First-principles data

- NbCrS5 (space group P2_1/m, monoclinic), 2D slab, layer count 1: rVV10 work function 5.06 eV